wurtzite AlN with Hf on 18.8% of the cation sites and compensating vacancies on 6.25% of the cation sites, stress-free, one quasi-random Al36Hf9N48 cell
functional: r2SCAN+rVV10
average Bader charge of Al: 2.50 e
average Bader charge of Hf: 2.35 e
average Bader charge of N: -2.31 e

antipolar orthorhombic (Pbca) ZrO2 with Al on 6.25% of the cation sites and compensating vacancies on 1.56% of the O sites, clamped to the polar phase's (001) plane at 0% biaxial strain, in its own lowest orientation, one quasi-random Zr30Al2O63 cell
functional: r2SCAN+rVV10
average Bader charge of Al: 2.59 e
average Bader charge of Zr: 2.69 e
average Bader charge of O: -1.36 e

planar-constrained hexagonal h-AlN with 16.7% of the cations replaced by La, Al40La8N48 SQS supercell, one configuration, coherent with wurtzite (0001) at +3% biaxial strain
functional: r2SCAN+rVV10
average Bader charge of Al: 2.49 e
average Bader charge of La: 1.81 e
average Bader charge of N: -2.38 e

Zn/Si co-doped rocksalt AlN with 8.33% Zn and 8.33% Si on the cation sites, σ = 0, single SQS configuration, Al40Zn4Si4N48
functional: r2SCAN+rVV10
average Bader charge of Al: 2.54 e
average Bader charge of Si: 3.15 e
average Bader charge of Zn: 1.22 e
average Bader charge of N: -2.48 e